Compound; Symmetry; Theory; Formation energy from the elements [eV atom⁻¹]
VFe; Cmmm, orthorhombic; r²SCAN; -0.03
Na2CdO2; P21/c; r²SCAN; -1.29
NiReF₆; R3̄, rhombohedral; PBE+U; -2.36
Rb₂MnVO₄; I4̄, tetragonal; r²SCAN; -2.17
SiH₃I; Cmc2₁, orthorhombic; r2SCAN+D4; -0.12
ordered Cs₀.₅Na₁.₅ThF₆; P1̄, triclinic; r²SCAN; -3.83
ScNi₂B₂; C2/c, monoclinic; r²SCAN; -0.58
Cu₂TiO₃; C2/m, monoclinic; HSE06; -1.81